orthorhombic ordered Ta$_{0.5}$Nb$_{0.5}$Pd$_{2}$ (Pmmm, no. 47); optB88-vdW; N(E) within ~0.2 eV of E$_{F}$: 0.620 states/eV per atom